reaction WCl5(g) + 9/2 SiH2Cl2(g) → WSi2(s) + 5/2 SiCl2(g) + 9 HCl(g) / ωB97M-V with measured sublimation enthalpies and rev-vdW-DF2's formation energy of the solid (remark: this method missed its lab check) / heat of reaction at 298 K (ΔH): 5.31 eV
reaction MoBr4(g) + 2 H2O(g) → Mo(s) + O2(g) + 4 HBr(g) / ωB97M-V with measured sublimation enthalpies (remark: this method missed its lab check) / heat of reaction at 298 K (ΔH): 4.63 eV
reaction Sc(N(CH3)2)3(g) + 3/2 [AlI3]2(g) + 3 H2(g) → Al3Sc(s) + 3 HCN(g) + 3 CH4(g) + 9 HI(g) / ωB97M(2) with measured sublimation enthalpies and rev-vdW-DF2's formation energy of the solid (remark: the same calculation in ωB97M-V missed its lab check) / heat of reaction at 298 K (ΔH): 11.62 eV
the reaction TaCl5(g) + 5 Al(CH3)3(g) → Ta(s) + 5 Al(CH3)2Cl(g) + 5 CH3(g) / ωB97M(2) with measured sublimation enthalpies (remark: the same calculation in ωB97M-V missed its lab check) / heat of reaction at 298 K (ΔH): 6.33 eV